Calculated properties

At the the study of a defect in HSE06 (with r2SCAN's lattice and size correction) level, Zr replacing Ba (Zr_{Ba}) in Ba3O13V4 (space group #15) shows a HSE06 trap depth of the deepest defect level, relative to the nearest band edge of 1.80 eV.

According to r²SCAN, Bi15MnO48Y16 (space group #1) (remark: the magnetic order is undecided) has a magnetic moment of 0.1 μB/atom.